WSeTe (space group P3m1, No. 156)
functional: DFT (LDA)
remark: doubtful
density of states within about 0.2 eV of the Fermi level: 0.268 states/eV per atom